{"compound": "aluminum nitride (AlN)", "system": "C-for-Al substitution (C_Al), spin magnetic moments of 0 and 1 μB in charge states +1 and 0, respectively", "method": "HISS", "remark": "this method missed its lab check", "transition level above valence band (+1/0) [eV]": 4.25, "transition level below conduction band (+1/0) [eV]": 2.36}
{"compound": "aqueous cleavage of the Si-Ge bond of SiH-Ge at a corner of a ten-atom cage cut from silicon and capped with H, as on a (111) face, with Si elsewhere (a cluster model of SiGe) by water", "system": "3 additional explicit water molecules, pure water, associative mechanism", "method": "PBE0-D3(BJ)/SMD//B3LYP-D4", "remark": "this method missed its lab check; rough, as its top isn't a saddle; ωB97M-V's barriers for Ge and SiGe are far above those from measured etch rates", "Gibbs energy barrier at 25 °C (largest rise from the reactants or any minimum reached first) [kJ/mol]": 124.9, "log10 of the Eyring rate per bond in s⁻¹ (25 °C, in pure water)": -9.1}
{"compound": "cuprite (Cu2O)", "system": "Ir-for-Cu substitution (Ir_Cu)", "method": "DFT (r2SCAN)", "remark": "this charge state isn't settled", "Bader charge of the Ir atom (defect charge +1) [e]": 0.21, "Bader charge of the Ir atom (defect charge -2) [e]": -0.46}
{"compound": "the reaction Si3H8* → SiH3SiHSiH3* + H* on Si-terminated tetragonal WSi2(112) precovered with 18.5 W per nm²", "system": "1.24 nm² cell", "method": "r²SCAN+rVV10//rev-vdW-DF2", "remark": "the same calculation in rev-vdW-DF2 missed its lab check on clean surfaces' barriers; the layer is metastable; only an estimate, as no saddle converged; a reactant or product has no intact minimum; the top lies below the separated reactants or products", "energy of the transition state relative to the gas-phase reactant [eV]": -7.80, "energy of the transition state less that on the clean surface, both relative to the gas [eV]": -7.60}
{"compound": "amorphous SiO2 on amorphous InGaZnO4 (model 2)", "system": "O atom (bonded to 2 Si at 1.60 to 1.62 Å with an angle of 131°; 2.3 Å from the defect's centre; 3.8 Å into the amorphous SiO2 from the interface) at an O vacancy with added 2 F (charge 0; 5.3 Å into the amorphous SiO2 from the interface) in a stack", "method": "hybrid DFT (HSE06)", "remark": "one small model of the interface", "intrinsic-atomic-orbital (IAO) charge of O (ground state) [e]": -0.92}
{"compound": "amorphous ternary oxide containing indium and zinc in a mole ratio of 1 to 3", "system": "In atom (bonded to 6 O at 2.14 to 2.30 Å), melt-quench model no. 7, without defects", "method": "r²SCAN with semicore states", "remark": "such values missed their lab check, which had only other elements; a learned potential made the glass", "quadrupole coupling C_Q of ¹¹⁵In [MHz]": -190}
{"compound": "hydroxylated m-HfO2(-111) surface (OH coverage: 2.3 nm⁻² terminal, 2.3 nm⁻² bridging)", "system": "band of the antisymmetric Mo-C stretch of C bonded to Mo and O (the lower in wavenumber of 2 such; 2 modes per cell) at the reacting site after the step Mo(CO)6 → Mo(CO)5* + CO, lateral cell size 1.3 nm²", "method": "r²SCAN+rVV10", "remark": "such values missed their lab check in r2SCAN+rVV10; the product may have lower forms", "harmonic wavenumber (intensity-weighted mean) [cm-1]": 361, "harmonic wavenumber with D in place of H [cm-1]": 360}
{"compound": "reaction Al(iPr-amd)(CH3)* → Al(iPr-amd)* + CH3* on Al/Cu-terminated θ-CuAl2(101)", "system": "iPr-amd: N,N'-diisopropylacetamidinate", "method": "harmonic transition-state theory on optB88-vdW//rev-vdW-DF2", "remark": "the same calculation in rev-vdW-DF2 missed its lab check on barriers", "log10 of the forward rate constant in s⁻¹ (200 °C)": 6.6, "log10 of the forward rate constant in s⁻¹ (300 °C)": 7.9, "log10 of the forward rate constant in s⁻¹ (400 °C)": 8.7, "log10 of the backward rate constant in s⁻¹ (300 °C, per site at unit coverages)": 10.2}
{"compound": "a-SiO_x with x = 1.5 (simulation cell: Si44O66)", "system": "reaction Si-Si + HCl → Si-Cl + H-Si of one molecule with one Si-Si bond, single reaction site chosen for low E_TS, 2.3 Å bond, first shell of attacked Si: 2 O and 2 Si, of leaving Si: 3 O and 1 Si, θ at the leaving atom = 107°, 108° and 116° relative to the bond", "method": "rev-vdW-DF2 on r²SCAN+rVV10 geometries", "remark": "barely checked against measurements; the glass is a bond-switching model; other bonds change too; probably about 0.2 eV too low, to judge by coupled cluster on molecules", "transition-state energy (relative to the free gas and the empty glass) [eV]": 0.76, "activation barrier (from the molecule's lowest state beside the bond) [eV]": 1.12}
{"compound": "extra O atom at an interstitial site near the amorphous HfO2/amorphous InGa3Zn2O8 interface", "system": "0.0 Å into a-HfO2 from interface 2, q = +2: 2 O neighbours, q = -2: 2 Hf + 1 In + 1 Zn neighbours", "method": "hybrid DFT (HSE06)", "remark": "one site in one model; includes a wider rearrangement of the stack; the defect moves or rebonds away from this site; not converged with the cell's size; this method missed its lab check; includes rebonding", "mass-weighted displacement ΔQ between the charge states (0/-2) [amu^½ Å]": 26.7}
{"compound": "2D heterojunction of monolayer PtS2 and polar α-In2Se3-structured monolayer Ga2Te3", "system": "30°-twisted 2×2-on-√3×√3 heterostructure, misfit strain in the polar layer, its tetrahedral side in contact, its dipole directed toward PtS2", "method": "optB86b-vdW", "remark": "not checked against measurements; rough, as the gap is nearly or fully closed; sensitive to the choice of valence shells", "interlayer binding energy [meV/Å²]": 17.29, "interlayer spacing between the facing atomic planes [Å]": 3.430}
{"compound": "hydroxyl-terminated beta-Ga2O3 (010) surface carrying 5.8 OH/nm² at terminal sites and 5.8 OH/nm² at bridging sites", "system": "C atom (in CHO2; bonded to H and 2 O) of the adsorbed product of the step OH* + HCOOH → O2CH* + H2O, 0.73 nm⁻² coverage", "method": "HSE06 ΔSCF on r²SCAN+rVV10 geometries", "remark": "not checked against measurements; the product may have lower forms; less sure, as electrons probably drifted into a level that the hole pulls down", "core-level C 1s binding-energy shift (relative to C bonded to H and 2 O in gaseous HCOOH) [eV]": -1.73}
{"compound": "N on O's site near the interface of SiO2 on Si(001)", "system": "0.3 Å deep on the Si side of interface 2, 2 Si bonds at the site", "method": "hybrid DFT (HSE06)", "remark": "one site in one model; includes a wider rearrangement of the stack; its depth differs with its charge; this method missed its lab check", "effective correlation energy U (charge 0) [eV]": 0.23}
{"compound": "gas-phase reaction SnCl2 + PH3 → Sn(PH2)Cl + HCl", "method": "r²SCAN-D4//ωB97X-D3(BJ)", "remark": "the same calculation in ωB97M-V missed its lab check on activation energies; the saddle lies below the separated products", "activation enthalpy at 298 K (from separated reactants, singlet path) [kJ/mol]": 60.7}
{"compound": "osmium silicide (OsSi)", "space_group": "Pm-3m, cubic", "system": "freestanding NW (wire axis ∥ [110], D = 0.97 nm), 24-atom Os12Si12 repeat unit, axial transport at 300 K", "method": "DFT (r2SCAN)", "remark": "not checked against measurements", "ballistic conductance (Fermi level shifted by -0.2 eV) [G₀]": 6.43, "ballistic conductance (Fermi level shifted by -0.1 eV) [G₀]": 6.94, "ballistic conductance (Fermi level shifted by +0.1 eV) [G₀]": 6.86, "ballistic conductance (Fermi level shifted by +0.2 eV) [G₀]": 6.26}
{"compound": "(101) face of α-cristobalite (SiO2) bearing 4.9 single silanols (≡Si–OH) per square nanometre", "system": "reaction O-AlMeCl* + H2O2 → O-AlCl(OMe)* + H2O (oxidant's insertion; following O-H* + AlMe2Cl → O-AlMeCl* + CH4; the grafted Al is bonded to one O and one OH of the surface), periodic cell with a 1.63 nm² cross section", "method": "rev-vdW-DF2//r²SCAN+rVV10", "remark": "not checked against measurements", "adsorption energy before reaction (negative if bound) [eV]": -0.86, "reaction energy (from the separated reactants to the separated products) [eV]": -3.64, "reaction energy (from the separated reactants to the separated products, at the best site found) [eV]": -3.80, "reaction energy (from the separated reactants to the adsorbed products, before desorption) [eV]": -4.15, "desorption energy of the gaseous product [eV]": 0.51}
{"compound": "HfSSe (S-Hf-Se from the bottom) on GaSe bilayer in AbbA AcB stacking", "system": "registry given bottom first, anions in caps, strained to a shared lattice constant a", "method": "rev-vdW-DF2", "remark": "not checked against measurements", "electrostatic potential step (vacuum above minus below) [mV]": -140.1}
{"compound": "Si(100)-(2×1), with one Br on each dimer atom", "system": "Al atom (in C2H6Al; bonded to 2 C, and to Br of the surface) of reacted AlMe3 (split into C2H6AlBr (with Br from the slab, with no bond to the surface) and CH3 (on Si)), coverage 0.85 per nm²", "method": "r²SCAN ΔSCF on r²SCAN+rVV10 geometries", "remark": "its lab check passed, but had no case like this; its calibration, in a metal, may not carry over; other products may be lower", "core-level Al 2p3/2 binding energy (from the vacuum level of the adsorbate-free surface, calibrated to one measured line) [eV]": 79.18}
{"compound": "clean (100) facet of ZrN", "system": "ordered monolayer of the thiol C10H5F17S (R-SH → RS* + ½ H2, R = 1H,1H,2H,2H-perfluorodecyl), coverage 2.73 molecules nm⁻², 2 per surface cell", "method": "optB88-vdW on rev-vdW-DF2 geometries", "remark": "this kind of calculation missed its lab check; such changes were mostly too negative; noisy by about 0.05 eV", "change in work function on coating [eV]": 1.05}
{"compound": "M-phase (P21/c) HfO2 (-111) film with 6 layers of metal ions and vacuum on both sides", "system": "H2O-covered faces (2 per face), doped with 2 Y on Hf sites and 1 O vacancy per 44 Å² cell, dopants one cation layer below the surface", "method": "r²SCAN on r²SCAN+rVV10 geometries", "remark": "not checked against measurements", "solution energy (taking up bixbyite Y2O3 and giving off monoclinic HfO2) [eV per Y]": 0.615}
{"compound": "GaN(10-10) (bare)", "system": "band of the Ga-N stretch of N bonded to three Ga and Hf (mixed with the symmetric Hf-N stretch of N bonded to three Ga and Hf; the higher in wavenumber of 2 such; one mode per cell) at the reacting site after the step HfCl4 → HfCl3* + Cl*, lateral cell size 1.0 nm²", "method": "r²SCAN+rVV10", "remark": "the product may have lower forms", "mean length of the stretching bonds [Å]": 1.979, "Cartesian force constant between the bond's two atoms (along the bond) [eV/Å²]": 6.7, "share of the named motion in the band [%]": 80}
{"compound": "titanium boride (TiB2)", "space_group": "P6/mmm, hexagonal", "system": "Be-for-B substitution (Be_B), chemical potentials bounded by the elemental phases or spontaneous vacancy formation, competing compounds not considered", "method": "RPBE on r²SCAN geometries", "remark": "not checked against measurements; may not be converged with the cell's size", "solution energy (Ti-rich, Be from bulk Be) [eV]": -0.30, "solution energy (B-rich, Be from bulk Be) [eV]": 1.25}
{"compound": "Al", "space_group": "Fm-3m, cubic", "system": "randomly distributed substitutional Ir on Al sites, concentration of 12.0 per 100 host sites", "method": "LDA on PBEsol geometries", "density of states at the Fermi level [states/(eV atom)]": 0.35}
{"compound": "O_1 on Os(0001)", "method": "RPBE", "remark": "not checked against measurements", "adsorption energy from the free atom (negative if bound) [eV]": -5.318}
{"compound": "H-occupied O vacancy in amorphous In-Sn oxide with In:Sn = 5:1", "method": "HSE06 (relaxed in HSE06)", "remark": "a learned potential made the glass; not checked against measurements; in r2SCAN it would probably ionise first at some sites", "standard deviation over sites of the lowest single-hop barrier (charge +1, from H on metal to a hydroxyl) [eV]": 0.40}
{"compound": "Zr", "space_group": "P6_3/mmc, hexagonal", "system": "vacancy-mediated Pd diffusion, on the Zr sublattice, in a pair with one Zr vacancy", "method": "DFT (r2SCAN)", "magnetic moment of Pd (at the transition state) [μB]": 0, "relaxation volume (at the transition state) [Å³]": -17.6, "shortest Pd-Zr distance (at the transition state) [Å]": 2.63}
{"compound": "amorphous ternary oxide containing indium and gallium in a mole ratio of 1 to 1", "system": "O atom (bonded to 1 In and 2 Ga; 2.94 Å from the defect) at an O vacancy holding one H (charge -1; as H on metal; the missing O was bonded to 1 In and 2 Ga; nearest metals Ga at 1.7 Å, In at 2.0 Å, Ga at 3.0 Å, Ga at 3.5 Å and Ga at 3.5 Å)", "method": "LAK on r²SCAN geometries", "remark": "such values missed their lab check; a learned potential made the glass; it may ionize in a larger cell; metals trap two of the electrons, and in HSE06 such forms are almost never as stable as charge +1; includes a lasting rearrangement of the glass", "quadrupole coupling C_Q of ¹⁷O [MHz]": -2.15}
{"compound": "C-type dysprosium(III) oxide", "system": "nickel replacing dysprosium, 8a site, CN = 6 (O), d_avg = 2.28 Å", "method": "G₀W₀@r²SCAN + r²SCAN relaxation energies", "remark": "less sure for a partly filled d or f shell; the host's gap may be too narrow; not converged with the cell's size; not checked against measurements", "transition level above valence band (-2/-3) [eV]": 5.55}
{"compound": "amorphous ZrO2 between TiN(001) electrodes with 5.2 more O per nm²", "system": "Ti atom (bonded to 6 N at 1.78 to 2.40 Å; bonded to the added N; in the electrode's outer plane) at N on O's site (2.0 Å into the amorphous ZrO2 from the electrode's outer plane) in a stack", "method": "r²SCAN ΔSCF", "remark": "atoms' shifts narrowly missed their lab check; one small model of the interface", "core-level Ti 2p3/2 binding energy (from the Fermi level, calibrated to one measured line) [eV]": 455.52, "core-level Ti 2p binding-energy shift (relative to the mean line inside the electrode without the defect) [eV]": 0.44}
{"compound": "GeO2/Ge(001)", "system": "O atom (bonded to 2 Ge at 1.75 to 1.87 Å with an angle of 106°; 2.2 Å from the defect's centre; 2.0 Å into the amorphous GeO2 from the interface) at interstitial H (charge -1; 0.1 Å into the amorphous GeO2 from the interface) in a stack", "method": "hybrid DFT (HSE06)", "remark": "one small model of the interface; includes a wider rearrangement of the stack; atoms move off their sites", "intrinsic-atomic-orbital (IAO) charge of O (ground state) [e]": -0.86}
{"compound": "reaction Hf(N(CH3)2)3(NH3)(Cp)* → Hf(N(CH3)2)3(NH2)(Cp)* + H* on Hf/N-terminated HfN(100)", "method": "harmonic transition-state theory on r²SCAN+rVV10//rev-vdW-DF2", "remark": "the same calculation in rev-vdW-DF2 missed its lab check on barriers; a much lower path may exist", "log10 of the forward rate constant in s⁻¹ (200 °C)": -4.1, "log10 of the forward rate constant in s⁻¹ (300 °C)": -1.3, "log10 of the forward rate constant in s⁻¹ (400 °C)": 0.7, "log10 of the backward rate constant in s⁻¹ (300 °C, per site at unit coverages)": -19.2}
{"compound": "prereaction complex for the ligand exchange InHCl2(g) + AlH3(g) → InH2Cl(g) + AlH2Cl(g)", "system": "spin multiplicity 1", "method": "r²SCAN-D4//ωB97X-D3(BJ)", "remark": "not checked against measurements", "enthalpy at 298 K relative to the separated reactants [kJ/mol]": -85.8}